Simulation summary

crystal  space group  system  theory  result
NbW2  P-3m1  (10-10) surface, 7.8 Å film  GGA-PBEsol  surface energy 3.51 J/m²
La4Bi2AsN2  C2/m  (010) surface, 4.2 Å film  PET-OMat-S (machine-learned potential)  surface energy 0.60 J/m²
Ca2Cu4Zn3Al  P-4m2  neutral zinc vacancy defect (5-fold site), simulation box of 30 atoms  GGA-PBEsol  density of states within about 0.4 eV of the Fermi level 0.440 states/eV per atom
Ca4YIn5 (110)  P4/mmm  d_slab = 10.7 Å  SevenNet-l3i5 (machine-learned potential)  surface energy 0.47 J/m²
RaAg2SnS4 (010)  I222  d_slab = 3.6 Å  PET-MAD-S 1.6 (machine-learned potential)  surface energy 0.32 J/m²
Mg3Y3PdCuGa  P3  neutral nitrogen at an interstitial site, simulation box of 27 atoms  TASK  density of states within about 0.4 eV of the Fermi level 0.574 states/eV per atom
Ruddlesden–Popper Sr3Ti2O7  I4/mmm  strontium-site potassium (12-fold site), site fraction 1/6  MACE-MPA-0 (machine-learned potential)  substitution energy 4.06 eV
K2Li2RhO4  C2/m  oxygen-site selenium (3-fold site), site fraction 1/16  r²SCAN  substitution energy 2.79 eV